First-principles data

Calculations on a Cl atom (in Cl3Hf; bonded to Hf, and to La of the surface; accepting 2 H bonds from O; one of 2 alike) of the adsorbed product of the step O-H* + HfCl4 → O-HfCl3* + HCl on La2O3(0001) (hexagonal, hydroxylated, 10.0 OH/nm²) (coverage 0.83 per nm²) with HSE06 ΔSCF on r2SCAN+rVV10 geometries (remark: not checked against measurements; one of several forms of this termination; the surface is metastable, as it has a lower form; the product may have lower forms; a little less sure, as it converged slowly) yield a core-level Cl 2p3/2 binding-energy shift (relative to Cl bonded to Hf in gaseous HfCl4) of -3.80 eV. With HISS, we obtain for an O_3≡Si• defect near the SiO2/Si(001) interface (model 2) (2.6 Å into the amorphous SiO2 from interface 1, total charge 0, reaction: Si-H + NH3 → Si-NH2 + H2) (remark: one path at one site in one model; an end point may not be fully relaxed; not checked against measurements) a reaction energy (final less initial state) of -0.23 eV. With rev-vdW-DF2, we obtain for the conversion of adsorbed CH3N(CH2)CH2O and adsorbed oxygen into adsorbed CH3N(CH2)CHO and adsorbed OH on Cu(111) (remark: this method missed its lab check) an activation barrier from the separately adsorbed reactants of 0.48 eV. With r2SCAN ΔSCF, we obtain for a Ga atom (neighbours O at 1.88, 1.90, 1.93 and 2.03 Å; H at 1.66 Å; nearest metal Zn at 2.89 Å; 1.66 Å from the defect) at an O vacancy holding two H (charge 0; as two H on metals; the missing O was bonded to 3 In and 1 Ga; nearest metals Ga at 1.8 Å, In at 2.3 Å, In at 2.7 Å, In at 2.7 Å and In at 3.4 Å) in amorphous In-Ga-Zn oxide (In:Ga:Zn = 3:1:1) (remark: not checked against measurements; a learned potential made the glass) a core-level Ga 2p binding-energy shift (relative to its element's mean in the defect-free film) of -0.15 eV. Calculations on Hf0.5Zr0.5O2:Ti (Pca2₁, Ti on 6.25% of cation sites) ((111) film at +3% biaxial strain, one quasi-random Hf15Zr15Ti2O64 cell) with r2SCAN+rVV10 yield an effective coordination number of O of 3.2 and a mean bond length of O of 2.124 Å. Calculations on methoxo(methyl)bis(methylcyclopentadienyl)hafnium adsorbed on a full inhibitor layer of trimethoxy(propyl)silane (bound by Si(nPr)(OMe)3 + H* → SiC5H13O2* + CH4O; 2.5 per nm²), less one molecule per cell, on a-HfO2 (6.7 OH/nm²) (1.19 nm² cell) with optB88-vdW//r2SCAN+rVV10 (remark: not checked against measurements; one patch of a glass that a learned potential made) yield a molecular adsorption energy (negative if bound) of -1.37 eV. With HSE06 ΔSCF, we obtain for an added As atom (bonded to 3 Si at 2.42 to 2.46 Å; 0.6 Å into the Si0.75Ge0.25 from the interface) at a Si dangling bond (backed by three Si) with As in place of the Si (charge 0; 0.6 Å into the Si0.75Ge0.25 from the interface) in a stack of SiO2 on Si0.75Ge0.25(001) pseudomorphic to Si (remark: atoms' shifts narrowly missed their lab check; one small model of the interface; the alloy is an ordered stand-in) a difference of the As 3d binding energy from that of gaseous AsH3 (the solid's counted from the valence band maximum of Si0.75Ge0.25, and the gas's from the vacuum level) of -8.06 eV. With r2SCAN-D4//ωB97X-D3(BJ), we obtain for the gas-phase dissociative electron attachment e⁻ + AlH2Et → AlH2⁻ + C2H5 (remark: not checked against measurements) a thermochemical threshold energy at 0 K of 2.00 eV. Calculations on the reaction OH* + EtSH → SEt* + H2O (surface group's replacement) on alpha-cristobalite SiO2 (101) surface, single silanol coverage 4.9 /nm² (1.63 nm² cell) with transition-state theory on ωB97M-V//r2SCAN+rVV10 (remark: not checked against measurements) yield a log10 of the rate of crossing the barrier in s⁻¹ (from the gas at 1 Torr, per free site, 100 °C) of -15.0, a log10 of the rate of crossing the barrier in s⁻¹ (from the gas at 1 Torr, per free site, 200 °C) of -11.8, a log10 of the rate of crossing the barrier in s⁻¹ (from the gas at 1 Torr, per free site, 300 °C) of -9.6, a log10 of the rate of crossing the barrier in s⁻¹ (from the gas at 1 Torr, per free site, 400 °C) of -8.1, a log10 of the rate constant of crossing the barrier in s⁻¹ (from the adsorbed state, 100 °C) of -10.5 and a log10 of the rate constant of crossing the barrier in s⁻¹ (from the adsorbed state, 200 °C) of -5.7. With LDA on r2SCAN geometries, we obtain for slip by 1/3[1-100] on the (0001) plane in hexagonal InN [P63mc] (in the glide set, with 10×10²⁰ free holes per cm³) (remark: not checked against measurements) a unstable stacking fault energy (relaxed only along the normal) of 1421 mJ/m² and a fault energy after the whole slip (relaxed only along the normal) of 67.1 mJ/m². Calculations on the appearance of Te⁺ from gas-phase TeI under electron impact (co-products: I + 2 e⁻) with ωB97M-V//ωB97X-D3(BJ) (remark: not checked against measurements) yield a thermochemical threshold energy at 0 K of 10.69 eV. Calculations on an In atom (with a share of the trapped electrons; neighbours O at 2.09, 2.24, 2.30, 2.35 and 2.61 Å; nearest metal In at 2.83 Å; 2.66 Å from the defect) at interstitial H (charge -1; as a hydroxyl; nearest metals In at 2.4 Å, In at 2.7 Å, In at 2.7 Å, In at 2.7 Å and In at 2.8 Å) in amorphous In-Zn-O with In:Zn = 5:1 with HSE06 ΔSCF on r2SCAN geometries (remark: not checked against measurements; a learned potential made the glass; it may ionize in a larger cell; metals trap two of the electrons, and in HSE06 such forms are almost never as stable as charge +1; without the cell's charged background, about 0.2 eV higher per unit of positive charge) yield a core-level In 3d binding-energy shift (relative to its element's mean in the defect-free film) of -0.55 eV. With r2SCAN, we obtain for ferroelectric orthorhombic (Pca2_1) HfO2 with 1.56% uncompensated oxygen vacancies (per O site) ((001) film at -2% biaxial strain, Hf32O63 cell, lowest unconstrained path found for polarization reversal in 32 formula units) (remark: not checked against measurements; a path that begins at a vacancy wasn't tried) a switching barrier of 34.0 meV per formula unit. With a collision-limit estimate on PBE0-D3(BJ), we obtain for the gas-phase reaction Pd(CO)2 → Pd(CO) + CO (remark: not checked against measurements) a log10 of an upper bound on the high-pressure rate constant in s⁻¹ (200 °C) of 0.8, a log10 of an upper bound on the high-pressure rate constant in s⁻¹ (300 °C) of 3.5 and a log10 of an upper bound on the high-pressure rate constant in s⁻¹ (400 °C) of 5.5. With r2SCAN+rVV10, we obtain for the reaction MoO2Br2 → MoO2Br* + Br* at a full inhibitor layer of acetylacetone (enol) (bound by Hacac → C5H7O2* + ½ H2; 3.3 per nm²) on clean Mo(110) (1.54 nm² cell) (remark: not checked against measurements; from a constrained structure, not a true saddle; the inhibitors move aside, over an unknown barrier; the top may be a constrained point on the way into the layer) a transition-state energy (relative to the separated reactants) of 1.00 eV. Calculations on a free-standing 0.59 nm thick (001) film of NbAs [I41md] (4 atomic layers, unlike faces with the top one Nb-terminated, with 8.3 N atoms/nm² adsorbed in an ordered layer on the top face) with RPBE on rescaled r2SCAN geometries (remark: this method missed its lab check on elements' work functions) yield a work function (mean of the top and bottom faces) of 5.62 eV.